Computed values

An O atom (neighbours Ga at 1.82 Å (which has 4 O), Ga at 1.85 Å (4 O), In at 2.07 Å (5 O); 2.33 Å from the defect) at an O vacancy (charge +2; the missing O was bonded to 2 In, 1 Ga and 1 Zn; nearest metals Ga at 2.0 Å, In at 2.1 Å, In at 2.5 Å, Zn at 2.6 Å and Zn at 3.2 Å) in In-Ga-Zn oxide (amorphous, 4:2:3 metal atomic ratio) (1 eV smearing, energy calibration from the experimental ZnO peak position) was studied in r²SCAN with half a core hole (remark: not checked against measurements; a learned potential made the glass), where its cross-section at the top of the only O K-edge NEXAFS peak equals 1.16 Mb. Within LAK with a full core hole on r²SCAN geometries, an O atom (of a hydroxyl; neighbours Zn at 2.05 Å (which has 4 O), In at 2.10 Å (5 O), Zn at 2.10 Å (4 O); H at 1.042 Å; 1.04 Å from the defect) at interstitial H (charge +1; as a hydroxyl; nearest metals Zn at 2.5 Å, In at 2.6 Å, Ga at 2.6 Å, Zn at 2.6 Å and Zn at 2.8 Å) in reduced-density amorphous InGaZnO4 (ρ = 4.75 g cm⁻³) (1 eV smearing, energy calibration from the experimental ZnO peak position) (remark: not checked against measurements; a learned potential made the glass; includes a lasting rearrangement of the glass) is found to have an O K-edge absorption cross section at the 1st of 2 peaks of 0.78 Mb and a X-ray absorption cross-section σ at the 2nd of 2 O K-edge peaks of 1.54 Mb. Within LAK with a full core hole on r²SCAN geometries, an O atom (of a hydroxyl; neighbours Zn at 1.94 Å (which has 4 O), In at 2.06 Å (5 O); H at 0.979 Å; 0.98 Å from the defect) at interstitial H (charge +1; as a hydroxyl; nearest metals Zn at 2.5 Å, Zn at 2.5 Å, Zn at 2.5 Å, In at 2.6 Å and In at 2.7 Å) in In-Ga-Zn oxide (amorphous, 2:1:2 metal atomic ratio) (1 eV smearing, energy calibration from the experimental ZnO peak position) (remark: not checked against measurements; a learned potential made the glass; the structure isn't a minimum in HSE06) is found to have an O K-edge absorption cross section at the 1st of 3 peaks of 1.11 Mb, a X-ray absorption cross-section σ at the 2nd of 3 O K-edge peaks of 0.97 Mb and an O K-edge XAS peak height (absolute cross section, 3rd of 3 peaks) of 0.68 Mb. Within LAK with a full core hole on r²SCAN geometries, an O atom (neighbours In at 2.08 Å (which has 5 O), In at 2.11 Å (6 O), In at 2.14 Å (5 O)) in In-Ga-Zn oxide (amorphous, 2:1:1 metal atomic ratio) (non-defective cell, melt-quench realization 1, spectrum broadened by 1 eV, photon energies calibrated using the experimental ZnO peak) (remark: not checked against measurements; a learned potential made the glass) is found to have an O K-edge absorption cross section at the 1st of 2 peaks of 1.18 Mb and a X-ray absorption cross-section σ at the 2nd of 2 O K-edge peaks of 0.52 Mb. An O atom (neighbours Ga at 1.83 Å (which has 4 O), Ga at 1.94 Å (5 O), Zn at 1.96 Å (4 O)) in In-Ga-Zn oxide (amorphous, 1:1:4 metal atomic ratio) (non-defective cell, melt-quench realization 2, spectrum broadened by 1 eV, photon energies calibrated using the experimental ZnO peak) was studied in r²SCAN with half a core hole (remark: not checked against measurements; a learned potential made the glass), where its O K-edge absorption cross section at the 1st of 2 peaks equals 0.89 Mb and its X-ray absorption cross-section σ at the 2nd of 2 O K-edge peaks equals 1.12 Mb. Within r²SCAN with half a core hole, an O atom (neighbours Ga at 1.85 Å (which has 4 O), Ga at 1.85 Å (4 O), In at 2.15 Å (5 O)) in amorphous In-Ga-Zn oxide (In:Ga:Zn = 2:2:1) (defect-free, quenched sample 4, 1 eV broadening, energy scale calibrated to ZnO's measured peak) (remark: not checked against measurements; a learned potential made the glass) is found to have an O K-edge absorption cross section at the 1st of 4 peaks of 0.96 Mb, a X-ray absorption cross-section σ at the 2nd of 4 O K-edge peaks of 1.02 Mb, an O K-edge XAS peak height (absolute cross section, 3rd of 4 peaks) of 1.02 Mb and an absolute height of the 4th of 4 oxygen K-edge XAS peaks of 0.51 Mb. An O atom (neighbours Ga at 1.87 Å (which has 4 O), Ga at 1.89 Å (5 O), Ga at 2.07 Å (6 O), Ga at 2.32 Å (5 O)) in amorphous Ga2O3 (defect-free, quenched sample 4, 1 eV broadening, energy scale calibrated to ZnO's measured peak) was studied in r²SCAN with half a core hole (remark: not checked against measurements; a learned potential made the glass), where its O K-edge absorption cross section at the 1st of 3 peaks equals 1.35 Mb, its X-ray absorption cross-section σ at the 2nd of 3 O K-edge peaks equals 0.85 Mb and its O K-edge XAS peak height (absolute cross section, 3rd of 3 peaks) equals 1.05 Mb. An O atom (neighbours In at 2.19 Å (which has 6 O), In at 2.20 Å (5 O), In at 2.25 Å (6 O)) in In-Ga-Zn oxide (amorphous, 10:1:1 metal atomic ratio) (non-defective cell, melt-quench realization 4, spectrum broadened by 1 eV, photon energies calibrated using the experimental ZnO peak) was studied in r²SCAN with half a core hole (remark: not checked against measurements; a learned potential made the glass), where its O K-edge absorption cross section at the 1st of 3 peaks equals 1.51 Mb, its X-ray absorption cross-section σ at the 2nd of 3 O K-edge peaks equals 0.80 Mb and its O K-edge XAS peak height (absolute cross section, 3rd of 3 peaks) equals 0.71 Mb. An O atom (neighbours Ga at 1.88 Å (which has 4 O), Zn at 2.02 Å (4 O), Zn at 2.03 Å (5 O), Zn at 2.05 Å (4 O)) in In-Ga-Zn oxide (amorphous, 1:3:6 metal atomic ratio) (non-defective cell, melt-quench realization 2, spectrum broadened by 1 eV, photon energies calibrated using the experimental ZnO peak) was studied in LAK with a full core hole on r²SCAN geometries (remark: not checked against measurements; a learned potential made the glass), where its O K-edge absorption cross section at the 1st of 3 peaks equals 1.05 Mb, its X-ray absorption cross-section σ at the 2nd of 3 O K-edge peaks equals 1.07 Mb and its O K-edge XAS peak height (absolute cross section, 3rd of 3 peaks) equals 0.55 Mb. Within LAK with a full core hole on r²SCAN geometries, an O atom (of a hydroxyl; neighbours In at 2.08 Å (which has 5 O), In at 2.19 Å (6 O); H at 0.970 Å; 0.97 Å from the defect) at interstitial H (charge +1; as a hydroxyl; nearest metals In at 2.6 Å, In at 2.6 Å, Ga at 2.8 Å, In at 2.8 Å and In at 3.2 Å) in amorphous In-Ga-O with In:Ga = 3:1 (1 eV smearing, energy calibration from the experimental ZnO peak position) (remark: not checked against measurements; a learned potential made the glass; includes a lasting rearrangement of the glass) is found to have an O K-edge absorption cross section at the 1st of 3 peaks of 1.53 Mb, a X-ray absorption cross-section σ at the 2nd of 3 O K-edge peaks of 0.71 Mb and an O K-edge XAS peak height (absolute cross section, 3rd of 3 peaks) of 0.42 Mb. An O atom (neighbours Zn at 1.92 Å (which has 4 O), Zn at 1.97 Å (4 O), Zn at 2.06 Å (5 O), In at 2.14 Å (5 O)) in In-Ga-Zn oxide (amorphous, 3:1:2 metal atomic ratio) (non-defective cell, melt-quench realization 3, spectrum broadened by 1 eV, photon energies calibrated using the experimental ZnO peak) was studied in r²SCAN with a full core hole (remark: not checked against measurements; a learned potential made the glass), where its O K-edge absorption cross section at the 1st of 3 peaks equals 0.99 Mb, its X-ray absorption cross-section σ at the 2nd of 3 O K-edge peaks equals 0.81 Mb and its O K-edge XAS peak height (absolute cross section, 3rd of 3 peaks) equals 0.57 Mb. Within r²SCAN with half a core hole, the mean spectrum of 8 random O atoms in amorphous In2O3 (defect-free, quenched sample 1, 1 eV broadening, energy scale calibrated to ZnO's measured peak) (remark: not checked against measurements; a learned potential made the glass) is found to have an O K-edge absorption cross section at the 1st of 2 peaks of 1.07 Mb and a X-ray absorption cross-section σ at the 2nd of 2 O K-edge peaks of 0.90 Mb. An O atom (neighbours Ga at 1.88 Å (which has 4 O), Ga at 1.91 Å (4 O), Ga at 1.96 Å (5 O)) in In-Ga-Zn oxide (amorphous, 1:3:2 metal atomic ratio) (non-defective cell, melt-quench realization 4, spectrum broadened by 1 eV, photon energies calibrated using the experimental ZnO peak) was studied in r²SCAN with half a core hole (remark: not checked against measurements; a learned potential made the glass), where its O K-edge absorption cross section at the 1st of 2 peaks equals 1.52 Mb and its X-ray absorption cross-section σ at the 2nd of 2 O K-edge peaks equals 0.48 Mb. An O atom (neighbours Zn at 1.94 Å (which has 4 O), In at 2.13 Å (6 O), In at 2.14 Å (6 O), Zn at 2.18 Å (5 O)) in amorphous In-Zn-O with In:Zn = 1:1 (non-defective cell, melt-quench realization 2, spectrum broadened by 1 eV, photon energies calibrated using the experimental ZnO peak) was studied in r²SCAN with half a core hole (remark: not checked against measurements; a learned potential made the glass), where its O K-edge absorption cross section at the 1st of 2 peaks equals 0.90 Mb and its X-ray absorption cross-section σ at the 2nd of 2 O K-edge peaks equals 1.18 Mb. An O atom (neighbours Ga at 1.92 Å (which has 4 O), Ga at 1.96 Å (5 O), Zn at 1.99 Å (4 O), In at 2.27 Å (6 O)) in In-Ga-Zn oxide (amorphous, 4:1:1 metal atomic ratio) (non-defective cell, melt-quench realization 4, spectrum broadened by 1 eV, photon energies calibrated using the experimental ZnO peak) was studied in r²SCAN with a full core hole (remark: not checked against measurements; a learned potential made the glass), where its O K-edge absorption cross section at the 1st of 2 peaks equals 1.08 Mb and its X-ray absorption cross-section σ at the 2nd of 2 O K-edge peaks equals 1.21 Mb.